Simulation summary

* Bi2Sb2Se3Te3 (space group No. 12): revPBE+D3 (remark: doubtful: it includes the strain energy of another functional's geometry) energy of mixing from Sb4Se3Te3 and Bi4Se3Te3 in the C2/m structure -3.374 meV/atom